Task: estimate the r2SCAN result for a Zn atom (bonded to 4 O; 3.33 Å from the defect) at an O vacancy (charge +2; the missing O was bonded to 1 In, 1 Ga and 1 Zn; nearest metals In at 2.2 Å, Ga at 2.3 Å, Zn at 2.4 Å, Zn at 3.2 Å and Zn at 3.3 Å) in a-In–Ga–Zn–O with cation ratio In:Ga:Zn = 1:1:2 (remark: not checked against measurements; a learned potential made the glass; without the cell's charged background, about 0.2 eV higher per unit of positive charge; with the core hole its sign may differ).
Answer: initial-state Zn 1s core-level binding energy shift relative to the Zn average in the defect-free film -0.34 eV and change in the atom's initial-state Zn 1s binding energy on introducing the defect 0.03 eV

Task: estimate the r2SCAN result for a Zn atom (bonded to 4 O; 3.59 Å from the defect) at an O vacancy holding one H (charge -1; as H on metal; the missing O was bonded to 1 Ga and 2 Zn; nearest metals Zn at 1.5 Å, Ga at 1.6 Å, Zn at 1.9 Å, Ga at 3.2 Å and Zn at 3.2 Å) in amorphous gallium-zinc oxide (1:2 Ga:Zn) (remark: not checked against measurements; a learned potential made the glass; metals trap two of the electrons, and in HSE06 such forms are almost never as stable as charge +1; without the cell's charged background, about 0.2 eV higher per unit of positive charge; with the core hole its sign may differ).
Answer: initial-state Zn 1s core-level binding energy shift relative to the Zn average in the defect-free film -0.29 eV and change in the atom's initial-state Zn 1s binding energy on introducing the defect 0.01 eV